DFT results

Compound, Space group, System, Method, Remark, Principal ¹³C hyperfine coupling constant of smallest magnitude [MHz], A(¹³C) principal value (second largest in magnitude) [MHz], Largest-magnitude principal component of the carbon-13 HFC tensor [MHz], Core spin-polarisation contribution to the ¹³C Fermi contact term [MHz]
C, Fd-3m, "Ru on C's site, charge -1, spin 1/2, about C3v symmetry, nucleus: C with 3 C at 1.49 to 1.50 Å and 1 Ru at 1.81 Å, 1.81 Å from the atom with the most spin", HSE06, -, 28.5, 28.5, 111, -31.2
4H-SiC, P63mc, "Ga–F complex (Ga_Si–F_i), 4H polytype, charge -1, spin 1/2, on the hexagonal site of Si, about C1 symmetry, nucleus: C with 3 Si at 1.83 to 1.89 Å, with the most spin", HSE06, this charge is never the stable one, 4.03, 4.10, 176, -65.6